First-principles data

compound, symmetry, method, Te-site Vzz [×10²¹ V/m²], asymmetry parameter η of the Te EFG tensor
CsLa2CuTeSe3, No. 63, r2SCAN+rVV10, -2.79, 0.36